First-principles data

## TiFe3O6 (R3, no. 146), (0001)-plane biaxial strain: +2%, cell clamped out of plane
GGA-PBE results
net magnetic moment: 0.40 μB/atom

## MnFePdNi (Pmm2)
LDA results
net magnetic moment: 1.30 μB/atom

## chromium tantalate (CrTaO4) (I41md, no. 109), FM
PBE+U results
net magnetic moment: 0.50 μB/atom

## L12 PtNi3, in the unit cell of PtCu3
GGA-PBE results
net magnetic moment: 0.64 μB/atom
measured: unstrained PtNi3 (Cu3Au type, Pm-3m): saturation moment per atom = 0.415 μB (0 K, ordered state)

## AgCuCrO3 (Pnna)
PBE+U results
net magnetic moment: 0.34 μB/atom

## RbLaMn4As4 (C2/m)
GGA-PBE results
net magnetic moment: 0.00 μB/atom

## iron(II) iodide (FeI2), 2D slab
r²SCAN results
net magnetic moment: 1.33 μB/atom

## manganese telluride (MnTe), 2D slab
GGA-PBE results
remark: not the ground state
net magnetic moment: 0.73 μB/atom